* fluorinated (1̄11) facet of m-HfO₂ (θ_F = 18.3 nm⁻²), surface Hf atom (bonded to 6 F, and to N of the adsorbate; 0.2 Å below the adsorbate-free surface's top heavy atom) beside intact adsorbed HfCp(NMe2)3, 0.76 nm⁻² coverage: HSE06 ΔSCF on r²SCAN+rVV10 geometries (remark: its lab check passed, but had no case like this; the surface is metastable, as it has a lower form; its calibration, in a metal, may not carry over; a bond of the surface opens; less sure, as electrons probably drifted into a level that the hole pulls down; less sure for a transition metal in a compound) E_B(Hf 4f7/2) (adsorbate-free surface E_vac = 0, calibrated to one experimental line) 25.42 eV